First-principles data

- monoclinic ordered Mg$_{1.5}$Zn$_{0.5}$SiO$_4$ [Cm]: r²SCAN+D4 (remark: doubtful: the cell and its end members may not have kept one structure) energy of mixing ΔE$_{mix}$ (reference states: Mg$_2$SiO$_4$ and Zn$_2$SiO$_4$, both in space group Cmc21) 0.672 meV atom⁻¹
- cubic platinum [Fm-3m], +2% strain applied along the [111] axis: r²SCAN+rVV10 electronic DOS in a window of about ±0.2 eV centered on the Fermi energy 1.721 states/eV per atom, mean magnitude of the group velocity on the Fermi surface 4.338 10⁵ m/s, unscreened plasma energy averaged over polarisation directions 8.980 eV, in-plane Drude plasma frequency 9.201 eV, Drude plasma frequency for light polarized along c 8.521 eV, mean ρ$_0$ × λ over crystal directions 3.620 10⁻¹⁶ Ω m²; vs experiment: unstrained Pt (Fm-3m): plasma energy = 6.6 eV (300 K, infrared Drude fit); unstrained Pt (fcc, Fm-3m): plasma energy = 5.15 eV (optical)